Relaxed structures from a DFT study of Ru on Si's site at the 90° Shockley partial in Si (Fd-3m)

They can include metastable forms and reference structures, such as a clean host or a free molecule. Learned potentials proposed many of the starting structures, and made any amorphous part.

The defect in the dipole's cell (RuSi575), relaxed in r2SCAN:
576
Lattice="18.8602 -18.9094 0.0129 21.0645 18.9094 -0.0214 0 0 15.3992" pbc="T T T"
Si 19.637 -16.15 0.018
Si 21.826 -15.348 0.019
Si 15.066 -13 0.014
Si 21.737 -12.99 0.014
Si 17.289 -12.205 0.017
Si 23.922 -12.16 0.012
Si 10.551 -9.865 0.018
Si 17.26 -9.839 0.013
Si 23.899 -9.818 0.008
Si 19.486 -9.054 0.011
Si 19.519 -6.693 0.011
Si 26.13 -6.695 0
Si 8.26 -5.884 0.01
Si 15.071 -5.897 0.005
Si 21.747 -5.903 0.008
Si 28.343 -5.926 0.022
Si 28.389 -3.579 0.028
Si 15.169 -3.53 0.004
Si 21.853 -3.544 0.008
Si 3.68 -2.758 0.02
Si 17.443 -2.756 0.004
Si 24.087 -2.755 0
Si 17.739 -0.407 0.013
Si 1.081 0.396 0.03
Si 19.978 0.397 -0.006
Si 20.261 2.747 0.006
Si 33.998 2.698 0.016
Si 7.339 2.791 0.001
Si 13.744 2.895 0.016
Si 29.364 3.419 -0.002
Si 22.511 3.542 0.005
Si 36.216 3.546 0.001
Si 15.953 3.606 0.007
Si 29.372 5.827 0.013
Si 16.015 5.941 0.009
Si 22.618 5.901 0.004
Si 31.611 6.645 0
Si 18.226 6.71 0.003
Si 24.863 6.677 0.005
Si 24.893 9.044 0.003
Si 11.643 9.064 -0.01
Si 18.248 9.056 0.005
Si 13.848 9.828 0.025
Si 20.456 9.848 -0.001
Si 27.128 9.828 0.015
Si 20.422 12.204 -0.003
Si 27.103 12.204 0.002
Si 16.023 12.937 -0.01
Si 22.631 12.994 -0.005
Si 22.537 15.353 -0.007
Si 18.108 16.133 -0.009
Si 30.602 -2.842 0.149
Si 3.347 -0.398 0.081
Si 7.629 0.428 0.071
Si 13.827 12.162 0.056
Si 13.349 0.613 0.263
Si 31.157 -0.596 0.663
Si 11.135 0.617 1.254
Si 33.355 -0.607 1.669
Si 11.72 -3.425 1.806
Si 10.578 2.868 1.76
Si 16.317 -16.148 1.942
Si 18.52 -15.346 1.943
Si 18.42 -12.989 1.939
Si 25.024 -12.959 1.923
Si 13.895 -12.256 1.939
Si 20.628 -12.198 1.937
Si 13.893 -9.864 1.93
Si 20.597 -9.842 1.933
Si 27.187 -9.818 1.906
Si 16.132 -9.063 1.94
Si 29.405 -9.093 1.925
Si 9.432 -9.042 1.943
Si 22.805 -9.042 1.934
Si 29.402 -6.772 1.932
Si 16.167 -6.687 1.941
Si 22.835 -6.692 1.932
Si 9.435 -6.638 1.931
Si 18.414 -5.908 1.937
Si 25.051 -5.909 1.925
Si 11.687 -5.825 1.869
Si 25.142 -3.557 1.927
Si 4.834 -3.535 1.949
Si 18.519 -3.544 1.94
Si 33.755 -2.897 1.933
Si 20.77 -2.752 1.93
Si 14.057 -2.701 1.908
Si 21.046 -0.401 1.913
Si 27.614 -0.427 1.881
Si 23.318 0.389 1.862
Si 37.708 0.403 1.917
Si 23.623 2.738 1.916
Si 4.074 2.76 1.934
Si 16.967 2.756 1.936
Si 32.733 3.383 1.935
Si 19.194 3.546 1.933
Si 25.92 3.489 1.912
Si 6.225 3.608 1.905
Si 12.711 3.731 1.921
Si 32.72 5.799 1.922
Si 19.298 5.901 1.929
Si 25.99 5.865 1.919
Si 12.734 6.038 1.93
Si 14.949 6.74 1.934
Si 21.522 6.696 1.927
Si 8.342 6.769 1.862
Si 28.269 9.026 1.936
Si 14.953 9.068 1.945
Si 21.556 9.056 1.927
Si 17.153 9.846 1.93
Si 23.781 9.845 1.925
Si 17.119 12.188 1.929
Si 23.756 12.21 1.924
Si 19.31 12.988 1.923
Si 25.979 13.008 1.927
Si 19.212 15.338 1.916
Si 21.397 16.143 1.917
Si 21.081 18.502 1.927
Si 31.592 -6.002 2.016
Si 27.359 -2.784 1.956
Si 7.057 -2.706 1.956
Si 14.529 -0.373 2.009
Si 4.478 0.414 2.001
Si 16.747 0.401 1.96
Si 30.389 2.649 2.019
Si 28.252 6.623 1.957
Si 31.576 -3.673 2.089
Si 6.792 -0.34 2.107
Si 29.812 0.34 2.318
Si 11.233 -0.341 3.462
Si 34.256 0.337 3.685
Si 9.467 3.684 3.695
Si 26.089 -9.069 3.839
Si 12.776 -9.032 3.847
Si 26.094 -6.741 3.85
Si 12.793 -6.632 3.825
Si 24.077 -2.759 3.847
Si 10.659 -2.649 3.753
Si 24.296 -0.405 3.822
Si 36.567 -0.418 3.788
Si 1.102 0.404 3.848
Si 26.514 0.37 3.773
Si 33.985 2.704 3.832
Si 13.685 2.783 3.827
Si 22.526 3.539 3.843
Si 36.208 3.532 3.839
Si 22.63 5.903 3.846
Si 9.449 6.009 3.764
Si 24.877 6.681 3.842
Si 24.911 9.058 3.845
Si 20.414 12.193 3.848
Si 27.147 12.251 3.846
Si 22.621 12.984 3.846
Si 22.519 15.341 3.841
Si 18.109 16.145 3.84
Si 19.644 -16.147 3.869
Si 21.83 -15.342 3.87
Si 15.064 -13.011 3.859
Si 21.733 -12.992 3.862
Si 17.287 -12.214 3.862
Si 23.925 -12.194 3.857
Si 10.548 -9.872 3.864
Si 23.89 -9.851 3.855
Si 17.262 -9.849 3.859
Si 19.488 -9.061 3.858
Si 19.522 -6.701 3.856
Si 28.308 -6.038 3.854
Si 15.055 -5.87 3.864
Si 21.746 -5.905 3.855
Si 8.323 -5.804 3.864
Si 28.331 -3.731 3.862
Si 34.819 -3.614 3.884
Si 15.128 -3.493 3.869
Si 21.85 -3.55 3.851
Si 8.31 -3.389 3.854
Si 3.655 -2.767 3.865
Si 17.422 -2.743 3.866
Si 3.334 -0.406 3.871
Si 17.723 -0.393 3.921
Si 13.43 0.426 3.901
Si 19.995 0.396 3.871
Si 20.274 2.747 3.853
Si 26.986 2.698 3.874
Si 7.293 2.893 3.857
Si 15.902 3.555 3.857
Si 29.357 5.82 3.914
Si 15.992 5.907 3.859
Si 31.609 6.633 3.855
Si 18.208 6.687 3.852
Si 11.642 6.774 3.851
Si 18.238 9.037 3.851
Si 11.638 9.094 3.858
Si 13.854 9.821 3.876
Si 20.446 9.837 3.852
Si 27.151 9.857 3.854
Si 13.839 12.145 3.907
Si 16.021 12.954 3.863
Si 30.464 -2.866 4.026
Si 29.323 3.422 3.975
Si 7.703 0.603 4.123
Si 29.908 -0.615 4.53
Si 9.907 0.608 5.124
Si 27.693 -0.613 5.521
Si 10.444 2.852 5.628
Si 11.71 -3.435 5.739
Si 33.415 -0.431 5.717
Si 37.697 0.394 5.707
Si 8.356 6.748 5.714
Si 21.102 18.509 5.744
Si 16.298 -16.156 5.789
Si 18.506 -15.357 5.793
Si 18.412 -12.998 5.79
Si 25.022 -12.944 5.796
Si 13.94 -12.207 5.785
Si 20.621 -12.208 5.789
Si 20.587 -9.852 5.786
Si 13.915 -9.831 5.771
Si 27.194 -9.828 5.76
Si 22.795 -9.06 5.78
Si 29.399 -9.064 5.794
Si 9.43 -9.049 5.79
Si 16.15 -9.048 5.782
Si 16.181 -6.681 5.778
Si 22.817 -6.714 5.781
Si 29.397 -6.742 5.802
Si 9.434 -6.647 5.786
Si 31.601 -5.999 5.843
Si 18.426 -5.906 5.781
Si 25.028 -5.943 5.775
Si 11.681 -5.832 5.763
Si 4.819 -3.553 5.78
Si 25.09 -3.608 5.777
Si 18.533 -3.547 5.779
Si 27.3 -2.896 5.768
Si 20.783 -2.752 5.778
Si 33.704 -2.794 5.785
Si 7.027 -2.709 5.771
Si 14.018 -2.695 5.818
Si 21.064 -0.402 5.789
Si 4.317 0.408 5.823
Si 16.589 0.407 5.845
Si 23.303 0.402 5.77
Si 16.955 2.75 5.784
Si 4.076 2.772 5.783
Si 23.6 2.752 5.779
Si 19.191 3.539 5.775
Si 25.874 3.526 5.778
Si 32.859 3.507 5.79
Si 6.233 3.63 5.8
Si 12.658 3.585 5.754
Si 12.702 5.93 5.762
Si 19.296 5.897 5.776
Si 25.973 5.892 5.779
Si 32.784 5.88 5.776
Si 14.914 6.698 5.783
Si 21.524 6.687 5.773
Si 28.228 6.664 5.808
Si 14.935 9.038 5.798
Si 21.556 9.048 5.773
Si 28.259 9.049 5.786
Si 17.144 9.815 5.776
Si 23.782 9.832 5.771
Si 17.121 12.156 5.773
Si 23.751 12.198 5.768
Si 19.306 12.987 5.771
Si 25.972 12.992 5.77
Si 19.216 15.344 5.767
Si 21.404 16.146 5.767
Si 31.578 -3.676 5.898
Si 6.526 -0.374 5.883
Si 14.266 -0.334 5.946
Si 30.637 2.679 5.889
Si 31.23 0.371 6.177
Si 9.814 -0.373 7.309
Si 26.775 0.332 7.537
Si 10.408 -2.682 7.596
Si 24.453 -0.41 7.638
Si 34.515 0.37 7.607
Si 9.463 3.676 7.587
Si 9.441 5.999 7.641
Si 19.637 -16.15 7.72
Si 21.825 -15.348 7.72
Si 15.07 -12.997 7.716
Si 21.737 -12.991 7.714
Si 17.291 -12.203 7.717
Si 23.922 -12.161 7.712
Si 10.549 -9.866 7.717
Si 17.262 -9.837 7.713
Si 23.899 -9.819 7.708
Si 12.785 -9.053 7.698
Si 19.487 -9.052 7.711
Si 26.106 -9.037 7.685
Si 12.815 -6.667 7.675
Si 19.52 -6.692 7.711
Si 26.128 -6.698 7.7
Si 8.26 -5.884 7.71
Si 15.071 -5.897 7.705
Si 21.748 -5.902 7.708
Si 28.341 -5.93 7.722
Si 28.386 -3.585 7.73
Si 34.809 -3.635 7.685
Si 8.185 -3.511 7.698
Si 15.169 -3.53 7.704
Si 21.854 -3.543 7.708
Si 3.68 -2.758 7.72
Si 17.442 -2.756 7.704
Si 24.089 -2.753 7.7
Si 17.739 -0.407 7.712
Si 36.724 -0.412 7.664
Si 1.081 0.396 7.731
Si 19.977 0.397 7.693
Si 20.26 2.747 7.705
Si 27.024 2.693 7.666
Si 34.013 2.705 7.719
Si 7.338 2.791 7.701
Si 13.744 2.895 7.715
Si 29.331 3.436 7.746
Si 22.51 3.543 7.704
Si 36.222 3.547 7.706
Si 15.954 3.606 7.706
Si 29.363 5.831 7.721
Si 16.015 5.942 7.708
Si 22.618 5.902 7.704
Si 31.61 6.642 7.701
Si 11.645 6.742 7.683
Si 18.227 6.709 7.702
Si 24.863 6.677 7.706
Si 24.893 9.044 7.703
Si 11.643 9.064 7.691
Si 18.249 9.055 7.704
Si 13.848 9.828 7.725
Si 20.456 9.848 7.698
Si 27.128 9.827 7.713
Si 20.422 12.203 7.696
Si 27.104 12.203 7.701
Si 16.021 12.94 7.688
Si 22.631 12.994 7.695
Si 22.537 15.353 7.693
Si 18.105 16.133 7.689
Si 3.347 -0.398 7.781
Si 7.629 0.428 7.771
Si 13.826 12.161 7.757
Si 30.598 -2.851 7.859
Si 13.349 0.613 7.962
Si 31.134 -0.607 8.365
Si 11.135 0.617 8.954
Si 33.34 -0.609 9.366
Si 11.72 -3.425 9.505
Si 10.578 2.868 9.459
Si 16.315 -16.149 9.646
Si 18.518 -15.347 9.647
Si 18.42 -12.99 9.64
Si 25.024 -12.959 9.623
Si 13.894 -12.258 9.639
Si 20.628 -12.199 9.637
Si 13.892 -9.865 9.631
Si 20.597 -9.842 9.633
Si 27.187 -9.818 9.607
Si 16.132 -9.064 9.639
Si 29.404 -9.092 9.626
Si 9.432 -9.043 9.644
Si 22.805 -9.042 9.634
Si 29.401 -6.772 9.633
Si 16.167 -6.687 9.641
Si 22.835 -6.692 9.632
Si 9.436 -6.638 9.631
Si 18.414 -5.908 9.637
Si 25.05 -5.909 9.625
Si 11.687 -5.825 9.569
Si 25.141 -3.557 9.627
Si 4.834 -3.535 9.649
Si 18.518 -3.544 9.639
Si 33.75 -2.899 9.628
Si 20.77 -2.753 9.629
Si 14.057 -2.701 9.608
Si 21.045 -0.401 9.612
Si 27.61 -0.428 9.582
Si 23.317 0.388 9.562
Si 37.707 0.402 9.616
Si 23.618 2.738 9.618
Si 4.074 2.76 9.634
Si 16.967 2.756 9.636
Si 32.729 3.381 9.635
Si 19.194 3.546 9.632
Si 25.912 3.491 9.61
Si 6.225 3.608 9.605
Si 12.712 3.731 9.621
Si 32.718 5.797 9.623
Si 19.298 5.901 9.629
Si 25.989 5.866 9.622
Si 12.734 6.038 9.63
Si 14.95 6.74 9.634
Si 21.522 6.696 9.628
Si 8.342 6.769 9.562
Si 28.268 9.029 9.639
Si 14.953 9.067 9.645
Si 21.556 9.056 9.626
Si 17.154 9.846 9.628
Si 23.781 9.845 9.625
Si 17.119 12.188 9.626
Si 23.756 12.21 9.623
Si 19.31 12.987 9.622
Si 25.979 13.008 9.626
Si 19.212 15.338 9.614
Si 21.397 16.143 9.616
Si 21.08 18.502 9.627
Si 31.593 -6.006 9.721
Si 27.357 -2.784 9.655
Si 7.057 -2.706 9.656
Si 14.53 -0.373 9.709
Si 4.479 0.414 9.701
Si 16.748 0.401 9.66
Si 30.381 2.652 9.742
Si 28.25 6.627 9.659
Si 31.574 -3.681 9.793
Si 6.792 -0.34 9.807
Si 29.803 0.344 10.024
Si 11.234 -0.341 11.162
Si 34.249 0.331 11.383
Si 9.468 3.684 11.395
Si 26.092 -9.064 11.539
Si 12.776 -9.033 11.548
Si 26.099 -6.735 11.55
Si 12.793 -6.633 11.525
Si 24.074 -2.761 11.547
Si 10.659 -2.649 11.453
Si 24.293 -0.408 11.522
Si 36.563 -0.419 11.486
Si 1.102 0.404 11.546
Si 26.51 0.366 11.476
Si 33.96 2.691 11.543
Si 13.685 2.783 11.527
Si 22.524 3.539 11.544
Si 36.194 3.525 11.542
Si 22.629 5.903 11.547
Si 9.45 6.009 11.464
Si 24.876 6.682 11.545
Si 18.238 9.037 11.55
Si 24.91 9.058 11.545
Si 20.414 12.193 11.548
Si 27.146 12.252 11.546
Si 22.621 12.984 11.546
Si 22.519 15.341 11.54
Si 18.11 16.144 11.538
Si 19.645 -16.147 11.57
Si 21.831 -15.342 11.57
Si 15.057 -13.018 11.56
Si 21.734 -12.991 11.562
Si 17.283 -12.218 11.562
Si 23.926 -12.192 11.557
Si 10.549 -9.873 11.565
Si 17.26 -9.853 11.559
Si 23.892 -9.848 11.555
Si 19.485 -9.063 11.558
Si 19.52 -6.703 11.556
Si 28.314 -6.027 11.554
Si 15.054 -5.871 11.564
Si 21.745 -5.906 11.555
Si 8.323 -5.805 11.564
Si 28.342 -3.715 11.563
Si 21.848 -3.551 11.551
Si 34.821 -3.617 11.577
Si 15.128 -3.493 11.569
Si 8.311 -3.389 11.554
Si 3.655 -2.767 11.564
Si 17.422 -2.743 11.566
Si 3.334 -0.406 11.57
Si 17.724 -0.393 11.621
Si 13.431 0.426 11.6
Si 19.996 0.395 11.571
Si 20.273 2.747 11.554
Si 26.982 2.696 11.575
Si 7.294 2.893 11.556
Si 15.902 3.555 11.556
Si 29.363 5.826 11.622
Si 15.993 5.907 11.558
Si 31.61 6.632 11.558
Si 18.209 6.688 11.552
Si 11.642 6.774 11.551
Si 11.638 9.094 11.558
Si 13.856 9.818 11.577
Si 20.446 9.837 11.551
Si 27.15 9.859 11.554
Si 13.842 12.14 11.608
Si 16.022 12.952 11.561
Si 30.475 -2.842 11.727
Si 29.327 3.42 11.708
Si 7.703 0.603 11.823
Si 29.916 -0.571 12.247
Si 9.907 0.608 12.823
Si 27.696 -0.607 13.225
Si 10.445 2.852 13.327
Si 11.71 -3.435 13.438
Si 33.42 -0.45 13.419
Si 37.696 0.393 13.405
Si 8.356 6.75 13.413
Si 21.102 18.509 13.443
Si 16.293 -16.158 13.487
Si 18.503 -15.358 13.492
Si 18.41 -12.999 13.49
Si 25.022 -12.944 13.495
Si 13.929 -12.22 13.484
Si 20.62 -12.209 13.488
Si 20.586 -9.853 13.486
Si 13.909 -9.84 13.471
Si 27.194 -9.827 13.459
Si 9.43 -9.05 13.49
Si 16.146 -9.054 13.482
Si 22.795 -9.06 13.479
Si 29.399 -9.062 13.493
Si 16.179 -6.685 13.478
Si 22.818 -6.714 13.481
Si 29.398 -6.739 13.501
Si 9.434 -6.648 13.486
Si 31.602 -5.997 13.54
Si 18.424 -5.908 13.48
Si 25.028 -5.942 13.474
Si 11.681 -5.833 13.463
Si 4.818 -3.552 13.48
Si 25.091 -3.607 13.476
Si 18.532 -3.549 13.478
Si 27.299 -2.89 13.466
Si 20.782 -2.753 13.478
Si 33.715 -2.805 13.485
Si 7.027 -2.709 13.471
Si 14.018 -2.696 13.517
Si 21.064 -0.403 13.489
Si 4.318 0.407 13.522
Si 16.589 0.407 13.544
Si 23.303 0.401 13.471
Si 16.955 2.75 13.484
Si 4.078 2.772 13.483
Si 23.601 2.751 13.479
Si 19.19 3.538 13.476
Si 25.875 3.524 13.479
Si 32.769 3.467 13.499
Si 6.235 3.63 13.5
Si 12.658 3.585 13.454
Si 12.703 5.93 13.462
Si 19.296 5.897 13.476
Si 25.974 5.891 13.479
Si 32.766 5.859 13.48
Si 14.915 6.697 13.484
Si 21.524 6.687 13.473
Si 28.228 6.666 13.511
Si 14.936 9.037 13.498
Si 21.556 9.048 13.473
Si 28.257 9.05 13.487
Si 17.145 9.815 13.476
Si 23.781 9.833 13.472
Si 17.122 12.156 13.472
Si 23.751 12.198 13.468
Si 19.306 12.986 13.471
Si 25.972 12.992 13.47
Si 19.216 15.343 13.466
Si 21.404 16.146 13.467
Si 31.584 -3.673 13.593
Si 6.526 -0.374 13.583
Si 14.266 -0.334 13.646
Ru 30.592 2.667 13.57
Si 31.255 0.414 13.885
Si 9.814 -0.373 15.009
Si 26.771 0.33 15.237
Si 10.408 -2.682 15.296
Si 24.452 -0.413 15.339
Si 34.52 0.37 15.303
Si 9.464 3.676 15.287
Si 9.441 5.999 15.34
Si 12.785 -9.053 15.397
Si 26.107 -9.035 15.384
Si 12.815 -6.667 15.374
Si 34.813 -3.638 15.389
Si 8.185 -3.511 15.398
Si 36.728 -0.412 15.364
Si 27.032 2.687 15.358
Si 11.645 6.742 15.382
